formula	symmetry	system	functional	remark	result
cubic perovskite LaAlO3	-	-	PBEsol	doubtful	hole mass (harmonic mean over directions) 0.883 m_e
1T-GeI2	-	sheet, 3-layer slab	r2SCAN+rVV10	-	cleavage energy 0.22 J/m2
In2GaAl2P5	Cm	neutral In-on-Al antisite (site 1 of 2), 30-atom cell, from the pure elements	MACE-MPA-0 (machine-learned potential)	-	defect formation energy 0.76 eV
chalcopyrite CuAlS2	I-42d	(1 1 0) facet, 3.7-Å-thick slab	LDA	-	ionization energy 6.03 eV
zincblende SiGe	F-43m	-	GFN1-xTB (tight binding)	-	volume 23.1 Å³/atom
alpha-MgSO4	-	Mg_S^{0}, 36-atom simulation cell	r2SCAN	-	mean outward shift of the defect site's first shell of neighbours 0.413 Å; largest shift of a host atom 0.491 Å
Ca3LaSi8	P-4m2	neutral O interstitial, 24-atom cell	r2SCAN	-	largest shift of a host atom 0.360 Å
MgBrI	P3m1	sheet, 3-layer slab	HSE06@PBE	-	calculated band gap 4.24 eV